{"formula": "In3As2Sb", "sg": "P31m", "xc": "PET-OMat-S+D3(BJ) (machine-learned potential)", "VRH shear modulus G [GPa]": 22.05, "Young's modulus E in the Hill approximation [GPa]": 57.69, "C11 [GPa]": 81.39, "C12 [GPa]": 39.74, "C13 [GPa]": 26.75, "C33 [GPa]": 101.7}
{"formula": "MgLi₄P₂", "sg": "P4₂/mnm", "xc": "EV93", "directional harmonic mean hole mass ⟨1/m_h*⟩⁻¹ [m_0]": 0.541}
{"formula": "TaCoS₂", "sg": "P2₁/c", "case": "pressurized to 6 GPa", "xc": "r2SCAN+D3(BJ)", "remark": "doubtful", "volume per atom [Å³ per atom]": 16}
{"formula": "IrCuCdGa", "sg": "I4̄m2", "xc": "PET-MAD-S 1.6 (machine-learned potential)", "C44 [GPa]": 41.95, "ν (Hill average)": 0.412, "longitudinal sound speed in the polycrystalline material [km s⁻¹]": 3.976, "shear sound speed (polycrystalline) [km s⁻¹]": 1.540, "Debye temperature (elastic) [K]": 211.4}